Simulation summary

We ran GFN1-xTB (tight binding) on wurtzite SiGe [P63mc] and found that its relative energy E_rel (reference: I-4m2 structure) is -408.0 meV/atom.